Compound; Symmetry; Case; Method; Remark; Result
Y2ZnSb4; P-4m2; -; optPBE-vdW; -; volume 27.0 Å³/atom
Al2B4As3Sb3; P3m1; -; LDA; -; formation energy 0.13 eV/atom
Pb2SiGe3; Cm; pressurized to 2 GPa; r²SCAN+SOC; -; density of states within about 0.2 eV of the Fermi level 0.068 states/eV per atom
NaAuF4; I4/mcm; -; r²SCAN+D3(BJ); -; calculated band gap 2.57 eV
Mg2LaAgF8; I4/mmm; -; PBEsol; doubtful: the cell is unstable against strain in DFT; "elastic constant C11 160.2 GPa; elastic constant C12 30.55 GPa; elastic constant C13 61.83 GPa; elastic constant C33 224.1 GPa; elastic constant C44 -90.10 GPa"
GeH3Cl; Cmc2_1; pressurized to 3 GPa; GW (G0W0@HSE06); -; calculated band gap 7.57 eV
Ca2Sn3PbTe6; C2; -; HSEsol; doubtful: it includes the strain energy of another functional's geometry; energy of mixing from CaPb2Te3 and CaSn2Te3 in the Immm structure 1.025 meV/atom
La2AlTe; Cmcm; -; HSE06; -; density of states within about 0.2 eV of the Fermi level 0.519 states/eV per atom
RbIrS2; R-3m; -; WC; -; calculated smallest direct gap 1.321 eV
InGa2AlAs4; I-42m; -; HSE06; without LO-TO splitting; highest zone-center phonon frequency 368 cm-1
TiNb2Al9; Fmmm; -; PET-MAD-S 1.6 (machine-learned potential); -; "shear modulus (Hill average) 94.58 GPa; Young's modulus (Hill average) 222.5 GPa; highest zone-centre vibration of the computed cell 365.5 cm⁻¹; energy of mixing from TiAl3 and NbAl3 in the I4/mmm structure 1.633 meV/atom; Poisson's ratio (Hill average) 0.176; longitudinal speed of sound in a polycrystal 7.567 km/s"
K2CdGeS4; C2; -; r²SCAN+D3(BJ); -; volume 26.1 Å³/atom